First-principles data

Ti5Ge2Si in #69 by SCAN+rVV10 => density of states N(E) averaged over approximately EF ± 0.4 eV 1.012 states/eV per atom
HfZrTa2Se8 in #8, Se-site I (I(Se)) (site 6 of 8), 1 out of 16 by mBEEF => density of states N(E) averaged over approximately EF ± 0.4 eV 0.375 states/eV per atom
Ca2YCu9 in #12 by DFT-r2SCAN => density of states N(E) averaged over approximately EF ± 0.4 eV 0.481 states/eV per atom
Co3PtPd in #160 by r2SCAN+rVV10 => density of states N(E) averaged over approximately EF ± 0.4 eV 0.890 states/eV per atom, near-EF spin polarization -67.63 %, largest local spin magnetic moment μ_spin 2.103 Bohr magnetons